compound; symmetry; method; V/N [Å³ per atom]
rock-salt LaO; -; r2SCAN meta-GGA; 17.1
tetragonal Ag3CuMg4Sb4; I-42m, tetragonal; r2SCAN meta-GGA; 22.2
monoclinic ZnN6; C2, monoclinic; HSE06 hybrid DFT; 15.1
rhombohedral ZrHf2B2C2; R-3m, rhombohedral; r2SCAN meta-GGA; 11.6
trigonal BiMg4CaSrSb3; P3m1, trigonal; r2SCAN meta-GGA; 29.8
trigonal BiGeTe4; P-3m1, trigonal; r2SCAN meta-GGA; 32.8
tetragonal Ni6ThCs2P6; I4/mmm, tetragonal; r2SCAN meta-GGA; 19.1
rhombohedral AlScSe3; R3m, rhombohedral; HSE06 hybrid DFT; 25.5